Calculated properties

Formula, Space group, Case, Method, Remark, Result
ordered ReAlGe0.5Si0.5, "P4mm, No. 99", -, DFT-r2SCAN, -, atomic volume 13.9 Å³ per atom
Mg2TiO2N, I4/mmm, (001) surface, DFT-r2SCAN, "on (001), next to Mg", "Ea(H2(g) dissociative adsorption, r2SCAN) 1.47 eV; ETS for H2 dissociation in r2SCAN 1.47 eV; EFS(H2 dissociation, adjacent fragments, r²SCAN) 1.00 eV"
W11VO33, "P1, No. 1", -, r2SCAN+U, -, atomic volume 13.8 Å³ per atom
TaNaN2, "Pmmn, No. 59", -, r2SCAN+rVV10, -, rigidity modulus 74 GPa; Young's modulus 191 GPa
NiMg5O6, "Amm2, No. 38", -, r2SCAN+U, -, largest atom-resolved magnetic moment 1.66 Bohr magnetons; magnetization 0.00 T; min(E_non-FM) − EFM -49 meV per magnetic atom
Sn2In4Cu2Ni, "P-3m1, No. 164", -, DFT-PBEsol, -, rigidity modulus 32 GPa; Young's modulus 85 GPa
Sc2GeTe4, "R-3m, No. 166", -, r2SCAN+rVV10, -, atomic volume 29.1 Å³ per atom
Cu23O12, "P-3m1, No. 164", -, DFT-HSE06, -, largest atom-resolved magnetic moment 0.12 Bohr magnetons; magnetization 0.03 T
Ti4Au2AlN2, P63/mmc, "(0001) surface, slab: large", DFT-r2SCAN, -, fluorine adsorption energy calculated with the r²SCAN functional -0.06 eV
(3 0 -1) InZn2CuTe2Se2 surface, "C2, No. 5", -, r2SCAN+rVV10, -, surface energy 0.52 J/m²
Nb2CuAl3, R-3m, -, DFT-r2SCAN, -, K0 163 GPa
AlCoGe2Te6, "R3, No. 146", -, r2SCAN+rVV10, -, formation energy from the elements -0.19 eV atom⁻¹
ordered Sn0.5Ge8.5As, "R3m, No. 160", -, r2SCAN+rVV10, -, K0 62 GPa
(0001) Pt2Ti12C6N5 surface, "R-3m, No. 166", -, DFT-r2SCAN, -, surface energy 1.07 J/m²
AlMgSbTe, "Pca21, No. 29", -, DFT-HSE06, -, calculated energy band gap 2.47 eV
Zn3Ni2Ge, "Fd-3m, No. 227", -, r2SCAN+rVV10, -, magnetic moment 0.00 Bohr magnetons per atom